Simulation summary

When orthorhombic CsMn4AsSe3 (Amm2) is calculated with HSE06, the energy of formation is -1.0 eV per atom.